DFT results

Q: What does r2SCAN give for the CdSe(10-10)–ScSi interface?
A: The specific interface energy γi is -1.42 J m-2.

Task: estimate the r2SCAN+rVV10 with HSE06 band edges result for P-3m1 MgCl2(0001) on F-43m AlP(110).
Answer: VBO (MgCl2 − AlP) -2.74 eV and CBO (MgCl2 − AlP) 2.00 eV

Task: estimate the r2SCAN+rVV10 with HSE06 band edges result for the NaF(100) (Fm-3m)/Ca3SiO(001) (Pnma) heterojunction.
Answer: VBO (NaF − Ca3SiO) -7.77 eV and CBO (NaF − Ca3SiO) 0.509 eV

Q: What does r2SCAN+rVV10 with HSE06 band edges give for the K2Te(110) (Fm-3m)/LiH(100) (Fm-3m) heterojunction?
A: The VBO (K2Te − LiH) is 0.296 eV and the CBO (K2Te − LiH) is -0.886 eV.

Task: estimate the r2SCAN+rVV10 result for Ru(10-11) (P6_3/mmc)/NiSi(111) (Pnma), fit 2.
Answer: ideal work of separation (W_sep) 4.95 J m-2, closest atomic contact across the interface 2.31 Å and work function of Ru minus that of NiSi 0.251 eV

Task: estimate the r2SCAN+rVV10 with HSE06 band edges result for I4/mmm CaO2(001) on I4/mcm KInTe2(211).
Answer: VBO (CaO2 − KInTe2) -1.47 eV and CBO (CaO2 − KInTe2) 2.03 eV

Task: estimate the PBEsol result for BW2 [I4/mcm].
Answer: calculated band gap Eg 0.00 eV
Measurements on BW2 (I4/mcm) find a band gap of 0 eV (a metal, no gap).

Task: estimate the r2SCAN+rVV10 result for WS2(0001) (P6_3/mmc)/Te4O9(0001) (R-3).
Answer: ideal work of separation (W_sep) 0.308 J m-2, closest atomic contact across the interface 3.30 Å and interfacial dipole shift 0.0666 eV

Task: estimate the r2SCAN+rVV10 result for Fm-3m NaCl(100) on P63/mmc CuAlO2(10-10).
Answer: ideal work of separation (W_sep) 0.288 J m-2, closest atomic contact across the interface 2.71 Å and interfacial dipole shift -0.677 eV

Q: What does r2SCAN+rVV10 give for PdSe2 on MoSe2?
A: The binding energy between the layers is 16.1 meV/Å², the interlayer spacing is 3.35 Å and the dipole-induced potential step at the interface is 0.0290 eV.

Q: What does r2SCAN+rVV10 give for Pm-3m HoHg(111) on Fm-3m Cu(111)?
A: The ideal work of separation (W_sep) is 2.65 J m-2, the closest atomic contact across the interface is 2.62 Å and the work function of HoHg minus that of Cu is -0.815 eV.

Task: estimate the r2SCAN+rVV10 result for BaZrO3(110) (Pm-3m)/ZnTe(110) (F-43m).
Answer: ideal work of separation (W_sep) 1.07 J m-2, closest atomic contact across the interface 1.96 Å and interfacial dipole shift -1.66 eV